Compound  Symmetry  Method  Energy separation ΔE to the next valence band [eV]
BiHg4Se2Cl5  P21/c  r2SCAN+rVV10  0.04